B1 Sc2 (R-3m) | r2SCAN, from the Fermi surface | mean plasma frequency: 2.65 eV
As5 Cd6 Cs2 (Imm2) | r2SCAN, from the Fermi surface | mean plasma frequency: 2.40 eV
Al2 Li1 Pd1 (Fm-3m) | r2SCAN, from the Fermi surface | mean plasma frequency: 7.30 eV
Sc1 Zn12 (I4/mmm) | r2SCAN+rVV10, from the Fermi surface | mean plasma frequency: 5.80 eV